Calculated properties

Calculations on In2GaAlSe6 (R3) (+1% uniaxial strain along [0001]) with DFT-PBE yield a mean lateral strain ε_lat of -0.232 %.